Calculated properties

Substitutional bismuth on the tellurium site (BiTe) (next to 1 Cd and 3 Hg) in ordered Cd0.75Hg0.25S0.5Te0.5 (R3m) (1 out of 8) was studied in PBEsol (remark: doubtful: the moment doesn't fit the electron count, so bands are partly filled on this k-mesh), where its net magnetic moment of the simulation cell (spin only) equals 0.630 μB and its largest on-site spin moment equals 0.129 μB. Within LDA, a neutral arsenic-on-gallium antisite (AsGa) (site 4 of 6) in ordered In0.25Ga0.75P0.375As0.625 (P1) (relative to the pure elements, supercell of 32 atoms) (remark: doubtful: it includes the strain energy of another functional's geometry) is found to have a formation energy of 1.98 eV.